First-principles data

[PBEsol+SOC] ordered CoAlSi0.5Ge0.5 (space group P4mm), superlattice period 1 + 1: largest absolute orbital contribution to an atom's magnetic moment = 0.012 μB